Simulation summary

K2PtH4 [P42/mnm] by r²SCAN => electron density of states mass 1.9 m_e, effective density of conduction states at 300 K 6.6e+19 per cm³, distance to the next conduction band 0.24 eV, hole mass 25 m_e, hole density of states mass 26 m_e, effective density of valence states at 300 K 3.3e+21 per cm³
HgAg$_2$GeSeS$_3$ [Cm] by r²SCAN => electron density of states mass 0.11 m_e, effective density of conduction states at 300 K 8.6e+17 per cm³, distance to the next conduction band 2.33 eV, hole mass 0.97 m_e, hole density of states mass 2.3 m_e, effective density of valence states at 300 K 8.6e+19 per cm³
Bi$_2$AgS$_3$F [P2$_1$/m] by r²SCAN => electron density of states mass 0.63 m_e, effective density of conduction states at 300 K 1.3e+19 per cm³, distance to the next conduction band 0.52 eV, hole mass 0.70 m_e, hole density of states mass 2.8 m_e, effective density of valence states at 300 K 1.2e+20 per cm³
Na4MgF6 [R-3c] by r²SCAN => electron density of states mass 0.58 m_e, effective density of conduction states at 300 K 1.1e+19 per cm³, distance to the next conduction band 3.22 eV, hole mass 17 m_e, hole density of states mass 31 m_e, effective density of valence states at 300 K 4.3e+21 per cm³
IrFeAcO$_6$ [P312] by r²SCAN+U => electron density of states mass 1.9 m_e, effective density of conduction states at 300 K 6.6e+19 per cm³, distance to the next conduction band of its spin 0.42 eV, hole mass 5.2 m_e, hole density of states mass 8.3 m_e, effective density of valence states at 300 K 6e+20 per cm³
ReLiCsCl$_6$ [P312] by r²SCAN+rVV10 => electron density of states mass 12 m_e, effective density of conduction states at 300 K 9.9e+20 per cm³, distance to the next conduction band of its spin 0.00 eV, hole mass 8.5 m_e, hole density of states mass 9.9 m_e, effective density of valence states at 300 K 7.8e+20 per cm³
MoW$_2$Se$_4$S$_2$ [P3m1] by r²SCAN+rVV10 => electron density of states mass 1.1 m_e, effective density of conduction states at 300 K 3e+19 per cm³, distance to the next conduction band 0.61 eV, hole mass 0.91 m_e, hole density of states mass 0.96 m_e, effective density of valence states at 300 K 2.4e+19 per cm³
C$_4$H$_{14}$N$_2$O$_7$S$_2$Zn [P$\bar{1}$] by r²SCAN+rVV10 => electron density of states mass 3.8 m_e, effective density of conduction states at 300 K 1.9e+20 per cm³, distance to the next conduction band 0.10 eV, hole mass 5.3 m_e, hole density of states mass 10 m_e, effective density of valence states at 300 K 7.9e+20 per cm³
AcGeRuO6 [P-31c] by r²SCAN => electron density of states mass 5.7 m_e, effective density of conduction states at 300 K 3.4e+20 per cm³, distance to the next conduction band of its spin 0.00 eV, hole mass 5.9 m_e, hole density of states mass 5.5 m_e, effective density of valence states at 300 K 3.2e+20 per cm³
PaAuBr$_6$ [P$\bar{1}$] by r²SCAN+rVV10 => electron density of states mass 19 m_e, effective density of conduction states at 300 K 2.1e+21 per cm³, distance to the next conduction band 0.17 eV, hole mass 2.2 m_e, hole density of states mass 5.2 m_e, effective density of valence states at 300 K 3e+20 per cm³
C$_{20}$H$_{32}$MnN$_6$O$_{12}$ [P$\bar{1}$] by r²SCAN+rVV10 => electron density of states mass 8.5 m_e, effective density of conduction states at 300 K 6.2e+20 per cm³, distance to the next conduction band of its spin 0.00 eV, distance to the conduction bottom of the other spin 0.02 eV, hole mass 27 m_e, hole density of states mass 9.2 m_e
WMoO6 [R3m] by r²SCAN => electron density of states mass 3.5 m_e, effective density of conduction states at 300 K 1.7e+20 per cm³, distance to the next conduction band 0.00 eV, hole mass 2.0 m_e, hole density of states mass 4.3 m_e, effective density of valence states at 300 K 2.2e+20 per cm³
In2SiF6 [Fm-3m] by r²SCAN => electron density of states mass 1.3 m_e, effective density of conduction states at 300 K 3.8e+19 per cm³, distance to the next conduction band 0.93 eV, hole mass 4.1 m_e, hole density of states mass 19 m_e, effective density of valence states at 300 K 2e+21 per cm³
VLi$_4$N$_3$ [Ibca] by r²SCAN => electron density of states mass 1.8 m_e, effective density of conduction states at 300 K 6e+19 per cm³, distance to the next conduction band 0.12 eV, hole mass 2.8 m_e, hole density of states mass 4.2 m_e, effective density of valence states at 300 K 2.2e+20 per cm³
Tl2ZnBr4 [P21/m] by r²SCAN+rVV10 => electron density of states mass 0.88 m_e, effective density of conduction states at 300 K 2.1e+19 per cm³, distance to the next conduction band 0.16 eV, hole mass 1.2 m_e, hole density of states mass 3.5 m_e, effective density of valence states at 300 K 1.7e+20 per cm³
NdHoH2Cl4 [P-6m2] by r²SCAN+rVV10 => electron density of states mass 6.8 m_e, effective density of conduction states at 300 K 4.5e+20 per cm³, distance to the next conduction band 0.00 eV, hole mass 4.3 m_e, hole density of states mass 4.9 m_e, effective density of valence states at 300 K 2.7e+20 per cm³